DFT results

| crystal | symmetry | functional | theoretical band-gap energy [eV] |
|---|---|---|---|
| InAl3PAs3 | P3m1 | LC-ωPBE | 6.04 |